Computed values

When ordered MgTe0.75Se0.25 [Pmn2_1, no. 31] is calculated with r2SCAN+rVV10, the density ρ is 3.69 g/cm3, the decomposition energy (negative if stable) is 11 meV atom⁻¹ and the cohesive energy of the solid is 3.31 eV per atom.
When CaLaMnNbO6 [Pc, no. 7] is calculated with r2SCAN+U, the density ρ is 5.48 g/cm3 and the decomposition energy (negative if stable) is -14 meV atom⁻¹.
We ran r2SCAN+rVV10 on Sb4Se3S3 [P21/m] and found that its density ρ is 5.16 g/cm3, its decomposition energy (negative if stable) is 1 meV atom⁻¹ and its cohesive energy of the solid is 3.15 eV per atom.
We ran DFT (r2SCAN) on double perovskite Ca2O6WZn and found that its density ρ is 6.07 g/cm3, its decomposition energy (negative if stable) is 16 meV atom⁻¹ and its cohesive energy of the solid is 5.77 eV per atom.
We ran DFT (r2SCAN) on AgAl3Gd2 [Pmm2, no. 25] and found that its density ρ is 6.40 g/cm3, its decomposition energy (negative if stable) is 32 meV atom⁻¹, its cohesive energy of the solid is 4.08 eV per atom and its N(EF) is 0.43 per eV per atom.
We ran DFT (r2SCAN) on AlPd4Sb [Pnma, no. 62] and found that its density ρ is 9.86 g/cm3, its decomposition energy (negative if stable) is 17 meV atom⁻¹, its cohesive energy of the solid is 4.39 eV per atom and its N(EF) is 0.20 per eV per atom.
We ran r2SCAN+rVV10 on ordered CdTe0.75Se0.25 [P-43m, no. 215] and found that its density ρ is 5.74 g/cm3, its decomposition energy (negative if stable) is 11 meV atom⁻¹ and its cohesive energy of the solid is 2.50 eV per atom.
When Na7O32Ti16 [I-42m, no. 121] is calculated with DFT (r2SCAN), the density ρ is 3.75 g/cm3, the decomposition energy (negative if stable) is 51 meV atom⁻¹, the cohesive energy of the solid is 6.17 eV per atom and the N(EF) is 0.25 per eV per atom.